Q: What does r2SCAN+rVV10 give for the band of the Si-O stretch of OH bonded to Si (mixed with the motion of the slab's own bonds; 2 modes per cell) at the reacting site after the step O-HfI3* + H2O → O-HfI2(OH)* + HI (earlier: HfI4 binds at O-H and loses I as HI) on α-cristobalite SiO2(101) with 4.9 single silanols per nm² (1.6 nm² cell) (remark: the product may have lower forms)?
A: The d$_{avg}$ of the bonds involved in the stretching mode is 1.618 angstrom, the Cartesian interatomic force constant along the bond is 28.0 eV/Å² and the contribution of the assigned motion to the band is 72 %.